DFT results

At the vdW-DF-cx level, a neutral O vacancy defect (Va_{O}) (1-fold site) in SrGeV2O8 (space group #147) (36-atom cell, from the pure elements) (remark: doubtful: it includes the strain energy of another functional's geometry) shows a formation energy of 4.19 eV. According to r2SCAN, the neutral Cr self-interstitial (Cr_{i}) in CrSnO2 (space group #194) (32-atom cell, from the pure elements) has a formation energy of 2.94 eV. At the PBEsol level, Ca4La (space group R-3m) shows a lowest optical phonon at the zone centre (negative if imaginary) of 36.41 cm⁻¹. According to PBEsol, Mg2InBi (space group Pmmn) has a formation energy of -0.11 eV per atom. At the PBEsol level, ilmenite-type CuVO3 (space group R-3) shows a calculated widest gap near the Fermi level of 0.645 eV and a calculated gap between filled and empty levels of 0.645 eV. According to r2SCAN, the (110) surface plane of Co2PdAl3 (space group #123) (5.9 Å film) has a surface energy of 1.97 J/m². According to PBEsol, the (10-11) surface of D019 Fe3Ge (space group P63/mmc) (15.1 Å film) has a surface energy of 2.34 J/m². At the mTASK level, the (010) surface plane of BeZnTe2 (space group #26) (21.4 Å film) shows an ionization energy of 5.22 eV. According to r2SCAN+rVV10, Sc3CoCu2 (space group #123) has a magnetic moment of 0.08 μB per atom. According to rVV10, a neutral I vacancy defect (VI) (2-fold site) in AlBrI2 (space group #8) (36-atom cell, from the pure elements) has a formation energy of 3.84 eV. At the LDA level, the (110) surface plane of MnCoO4 (space group #74) (4.0 Å film) shows a work function of 6.04 eV. According to PBEsol, an Ir atom occupying a Ta lattice site (IrTa) in M'-GdTaO4 (1 in 4) has a net spin moment of the cell of 30 μB and a largest spin moment on one atom of 6.876 μB.